Computed values

[RPBE] CsCl-type FeV, (110) slab: DFT-RPBE adsorption energy E_ads of N = -1.86 eV
[RPBE] Fe6CoSi (P4/mmm), (100) surface: DFT-RPBE adsorption energy E_ads of N = -1.03 eV
[RPBE] ClIr2La4 (R-3m, rhombohedral), (0001) slab: DFT-RPBE adsorption energy E_ads of N = -0.65 eV
[RPBE] CaNi4Ga2 (I4/mcm), (100) surface: DFT-RPBE adsorption energy E_ads of N = 0.04 eV